Simulation summary

r²SCAN run on ZnSeO₄·H₂O (111) (C2/c, monoclinic), top layer O, then O finished: energy of occupied surface states above the valence band maximum = 0.54 eV, mean tensile surface stress (τ_11 + τ_22)/2 = 1.0 N/m
r²SCAN run on Sr₂BN₂I (10-1) (P2₁/m, monoclinic), top layer 2 I, then Sr finished: energy of occupied surface states above the valence band maximum = 0.29 eV, energy of the lowest unoccupied surface state below the CBM = 0.51 eV, mean tensile surface stress (τ_11 + τ_22)/2 = -0.1 N/m
r²SCAN run on wurtzite GaN (P6₃mc, hexagonal), Be(Ga)–Li(Ga) center finished: pair binding energy for (Be(Ga)-Li(Ga))²⁻ from Be(Ga)⁻ + Li(Ga)⁻ (energy released on pairing) = -0.09 eV, pair binding energy for (Be(Ga)-Li(Ga))³⁻ from Be(Ga)⁻ + Li(Ga)²⁻ (energy released on pairing) = -0.90 eV
HSE06 run on BeTeS (S content 3.1%) (F-43m, cubic), random substitutional alloy finished: calculated E_gap = 2.69 eV
r2SCAN with HSE06 band edges run on Li₄UO₅ (I4/m, tetragonal), point defect Mg(Li) finished: photoluminescence linewidth at 300 K for recombination of a valence-band hole with the defect in charge state 0 = 0.49 eV
r²SCAN run on Sc₂InO (Cmcm, orthorhombic) finished: formation enthalpy = -1.89 eV atom⁻¹
r²SCAN run on Zn₄V₂O₉ (001) (P2₁, monoclinic), top layer 2 O (out of 3 O), then O, V, a half-occupied layer of V, O, ZnO, O (out of 3 O) and 2 O, from the bulk band edges finished: EA = 6.32 eV
r2SCAN+rVV10 with HSE06 band edges run on Sn2TeS3 (C2/m), F on Te's site, in the growth that favours it most (remark: further charges may be stable) finished: formation energy at the VBM for charge state +1 = -0.52 eV, formation energy at the VBM for charge state 0 = 0.51 eV
r2SCAN+rVV10 with HSE06 band edges run on BaP₄Te₂ (Pnma, orthorhombic), point defect Se(P), 4c lattice site at (0.1, 0.25, 0.67) in reduced coordinates (remark: further charges may be stable) finished: zero-phonon line for hole capture in charge state -1 = 0.93 eV, lattice relaxation energy for hole capture by the -1 charge state = 0.33 eV, average phonon energy for hole capture in charge state -1 = 16 meV, lower bound on the Huang–Rhys factor S for hole capture in charge state -1 = 21.4, classical NMP hole-capture barrier (initial charge state -1) = 0.27 eV, free-to-bound emission peak (radiative hole capture, initial q = -1) = 0.60 eV
r2SCAN with HSE06 band edges run on α-Al₂O₃, point defect Alᵢ (remark: further charges may be stable) finished: (3+/+) thermodynamic transition level above the valence band edge = 6.71 eV, (3+/+) thermodynamic transition level below the conduction band edge = 1.39 eV
r²SCAN run on Yb₂Pb (11-20) (P6₃/mmc, hexagonal), top layer Yb₂Pb, then Yb₂Pb finished: perpendicular relaxation of the outermost lead atoms away from the slab's central plane = 0.04 Å
r²SCAN run on CaGaSn (10-10) (P6₃/mmc, hexagonal), top layer 0.5 Ca (out of 2 Ca), then Ga (out of GaSn), Sn (out of GaSn), 1.5 Ca (out of 2 Ca) and GaSn finished: work function Φ = 3.36 eV
r²SCAN run on Ni₃Ge₂ (100) (Pmma, orthorhombic), top layer a half-occupied layer of NiGe₂, then 2 Ni finished: work function Φ = 4.54 eV
HSE06 run on rhombohedral BaTiO3 (R3m), interstitial Ni (remark: further charges may be stable) finished: photoluminescence linewidth at 300 K for recombination of a valence-band hole with the defect in charge state +1 = 0.80 eV
r²SCAN run on YbSe2 (P4/nmm), (100) surface, ending in half a plane of YbSe2 over YbSe2 finished: mean tensile surface stress (τ_11 + τ_22)/2 = 1.0 N/m
r2SCAN+rVV10 run on Ta₂PdTe₆ (C2/m, monoclinic) finished: density of states at the Fermi level with spin-orbit coupling = 0.29 per eV per atom